Simulation summary

* RhCo₃Ag₂ in Amm2, No. 38: BEEF-vdW density of states within about 0.2 eV of the Fermi level 1.079 states/eV per atom, spin polarisation near the Fermi level -73.10 %, largest spin moment on one atom 1.844 μB
* Hf₂SnS₄Te₂ in P3m1, No. 156, under biaxial strain of -2.4% in the (0001) plane: r2SCAN-L density of states within about 0.2 eV of the Fermi level 0.268 states/eV per atom